{"compound": "Cs₂RbAsF₆", "space_group": "Fm-3m, No. 225", "method": "DFT-r2SCAN", "formation energy from the elements [eV per atom]": -2.67}
{"compound": "PbSn2ZnSe3S", "space_group": "Cm", "method": "DFT-PBEsol", "formation energy from the elements [eV per atom]": -0.47}